Crystal & Space group & Theory & Energy of formation [eV/atom] \\
\hline
Sc2GaTiO5 & Cm & r2SCAN+U & -3.25 \\
AuPdV & Imm2 & LDA & -0.22 \\